Simulation summary

- gaspéite (NiCO₃), FM spin arrangement: PBEsol net spin moment 0.40 Bohr magnetons per atom
- L12 Co₃Ti in Pm3̄m, #221: r2SCAN electronic density of states near the Fermi level (within about 0.2 eV) 1.155 states/eV per atom, Fermi velocity averaged over the Fermi surface 2.553 10⁵ m/s